Crystal & Symmetry & Case & Theory & Result \\
\hline
delafossite CuAlO$_{2}$ & R-3m & neutral missing O atom (v$_{O}$), O-rich & r2SCAN & energy of formation with atoms fixed at their unrelaxed positions 6.52 eV; change in net magnetisation 0.0 μB \\
1T-TiS$_{2}$ & - & neutral missing S atom (v$_{S}$), S-rich & r2SCAN+rVV10 & energy of formation with atoms fixed at their unrelaxed positions 3.14 eV \\
Zr4Al3C6 & P63/mmc & neutral Zr vacancy, site 4e at 0 0 0.12, Zr-rich & r2SCAN & energy of formation with atoms fixed at their unrelaxed positions 8.52 eV; change in net magnetisation 0.0 μB \\
cubic NiS$_{2}$ & - & neutral missing S atom (v$_{S}$), S-rich & r2SCAN & energy of formation with atoms fixed at their unrelaxed positions 2.11 eV; change in net magnetisation 0.0 μB \\
InSb$_{2}$Te$_{4}$ & R-3m & neutral missing Sb atom (v$_{Sb}$), Sb-rich & r2SCAN+rVV10 & energy of formation with atoms fixed at their unrelaxed positions 0.81 eV \\
ScMnAl & Imma & neutral Mn vacancy, Mn-rich & r2SCAN & energy of formation with atoms fixed at their unrelaxed positions 1.88 eV; change in net magnetisation 3.2 μB \\
AlPO$_{4}$ & P6$_{2}$22 & neutral missing O atom (v$_{O}$), O-rich & r2SCAN & energy of formation with atoms fixed at their unrelaxed positions 6.06 eV; change in net magnetisation 0.0 μB \\
W$_{2}$Se$_{3}$S & P-6m2 & neutral missing W atom (v$_{W}$), Wyckoff position 1a at (0, 0, 0), W-rich limit & r2SCAN+rVV10 & energy of formation with atoms fixed at their unrelaxed positions 5.68 eV \\
Mg$_{3}$Ir intermetallic & P6$_{3}$/mmc & neutral missing Ir atom (v$_{Ir}$), Ir-rich & r2SCAN & energy of formation with atoms fixed at their unrelaxed positions 2.47 eV; change in net magnetisation 0.0 μB \\
Hf3Cu4Ge2 & P-62m & neutral Hf vacancy, Hf-rich & r2SCAN & energy of formation with atoms fixed at their unrelaxed positions 3.05 eV; change in net magnetisation 0.0 μB \\
rhombohedral LaNiO$_{3}$ & - & neutral missing La atom (v$_{La}$), La-rich & r2SCAN+U & energy of formation with atoms fixed at their unrelaxed positions 13.98 eV; change in net magnetisation -3 μB \\
yttrium scandium oxide (Y$_{3}$ScO$_{6}$) & R-3 & neutral missing Sc atom (v$_{Sc}$), Wyckoff position 3a at (0, 0, 0), Sc-rich limit & r2SCAN & energy of formation with atoms fixed at their unrelaxed positions 15.50 eV; change in net magnetisation 1 μB \\
Be$_{2}$GeSiAs$_{4}$ & I-4 & neutral missing As atom (v$_{As}$), As-rich & r2SCAN & energy of formation with atoms fixed at their unrelaxed positions 3.65 eV; change in net magnetisation 1 μB \\
tungsten silicide (W$_{5}$Si$_{3}$) & I4/mcm & neutral missing W atom (v$_{W}$), 4b site (0, 0.5, 0.25), under W-rich conditions & r2SCAN & energy of formation with atoms fixed at their unrelaxed positions 1.50 eV; change in net magnetisation 0.0 μB \\
zinc manganese sulfide (ZnMn$_{2}$S$_{4}$) & Fd-3m & neutral missing Zn atom (v$_{Zn}$), Zn-rich & r2SCAN & energy of formation with atoms fixed at their unrelaxed positions 2.28 eV; change in net magnetisation -2 μB \\
barium gold phosphide (BaAu$_{2}$P$_{4}$) & Fddd & neutral missing Au atom (v$_{Au}$), Au-rich & r2SCAN & energy of formation with atoms fixed at their unrelaxed positions 1.32 eV \\
ZrMnSi & Pnma & neutral Si vacancy, Si-rich & r2SCAN & energy of formation with atoms fixed at their unrelaxed positions 4.00 eV; change in net magnetisation 1.3 μB \\
strontium gold germanide (Sr$_{3}$Au$_{8}$Ge$_{3}$) & Pnnm & neutral missing Ge atom (v$_{Ge}$), Wyckoff position 2d at (0, 0.5, 0.5), in the Ge-rich limit & r2SCAN & energy of formation with atoms fixed at their unrelaxed positions 0.88 eV \\
indium tin oxide (In$_{4}$Sn$_{3}$O$_{12}$) & P1 & neutral missing O atom (v$_{O}$), Wyckoff position 1a at (0.3, 0.76, 0.55), O-rich limit & r2SCAN & energy of formation with atoms fixed at their unrelaxed positions 4.29 eV; change in net magnetisation 0.0 μB \\
calcium tin oxide (CaSnO$_{3}$) & Pnma & neutral missing O atom (v$_{O}$), 8d (0.2, 0.55, 0.7), O-rich chemical potentials & r2SCAN & energy of formation with atoms fixed at their unrelaxed positions 5.05 eV; change in net magnetisation 0.0 μB \\
B$_{4}$CrU & Pbam, #55 & neutral boron vacancy defect (Vac$_\text{B}$), 4h position, fractional coordinates 0.11, 0.55, 0.5, under boron-rich conditions & r2SCAN & energy of formation with atoms fixed at their unrelaxed positions 2.88 eV; change in net magnetisation 0.1 μB \\
calcium cobalt silicide (CaCoSi) & P4/nmm & neutral missing Ca atom (v$_{Ca}$), Ca-rich & r2SCAN+rVV10 & energy of formation with atoms fixed at their unrelaxed positions 2.67 eV; change in net magnetisation 0.0 μB \\
Bi$_{3}$O$_{2}$S$_{3}$ & I4/mmm & neutral missing Bi atom (v$_{Bi}$), 4e site (0, 0, 0.21), under Bi-rich conditions & r2SCAN+rVV10 & energy of formation with atoms fixed at their unrelaxed positions 3.15 eV \\
Bi4GeTe7 & P-3m1 & neutral Te vacancy, site 2c at 0 0 0.22, Te-rich & r2SCAN+rVV10 & energy of formation with atoms fixed at their unrelaxed positions 1.90 eV; change in net magnetisation 0.0 μB \\